r²SCAN run on PrMn2Si2 (I4/mmm) finished: largest sphere-integrated spin magnetic moment (4f moments omitted) = 3.46 Bohr magnetons
r2SCAN+U run on orthoferrite SmFeO3 (Pnma) finished: largest sphere-integrated spin magnetic moment (4f moments omitted) = 3.93 Bohr magnetons, average spin splitting within 1 eV below the valence band maximum = 0.012 eV, average spin splitting within 1 eV above the conduction band minimum = 0.005 eV, energy of the most stable non-altermagnetic spin configuration with respect to the most stable altermagnetic one = 31 meV per magnetic atom
r²SCAN run on Tb3ReO7 (Amm2) finished: largest sphere-integrated spin magnetic moment (4f moments omitted) = 0.82 Bohr magnetons, energy of the most stable non-altermagnetic spin configuration with respect to the most stable altermagnetic one = -58 meV per magnetic atom
r²SCAN run on Nd2Ru2O7 (Fd-3m) finished: largest sphere-integrated spin magnetic moment (4f moments omitted) = 1.18 Bohr magnetons, energy of the most stable non-altermagnetic spin configuration with respect to the most stable altermagnetic one = -0.1 meV per magnetic atom
r²SCAN run on Tb2FeC4 (Ibam) finished: largest sphere-integrated spin magnetic moment (4f moments omitted) = 0.60 Bohr magnetons
r2SCAN+U run on T′-samarium cuprate finished: largest sphere-integrated spin magnetic moment (4f moments omitted) = 0.56 Bohr magnetons